DFT results

- rhombohedral BaYbPBr (R3m, No. 160): DFT-PBE bulk modulus 31 GPa
- orthorhombic LaYO$_2$I$_2$ (Imma, No. 74): SevenNet-l3i5+D3(BJ) (machine-learned potential) bulk modulus 31 GPa
- monoclinic InAlAsBi (Cm, No. 8): DFT-PBE bulk modulus 43 GPa
- orthorhombic CdAl$_2$ (Immm, No. 71): MACE-MPA-0 (machine-learned potential) (remark: doubtful: it relaxed to a cell whose proportions differ from the given one's by over 8%) bulk modulus 55 GPa
- cubic ordered Hf$_{0.75}$Zr$_{0.25}$N (Pm$\bar{3}$m, No. 221): DFT-PBE bulk modulus 266 GPa
- CoZnTe2 (P-3m1): SevenNet-l3i5 (machine-learned potential) bulk modulus 66 GPa
- Mg3Zn5Se6Te2 (P1): PET-OMat-S+D3(BJ) (machine-learned potential) bulk modulus 52 GPa
- rhombohedral Zr$_3$Si$_3$N$_8$ (R3, No. 146): SevenNet-l3i5+D3(BJ) (machine-learned potential) bulk modulus 156 GPa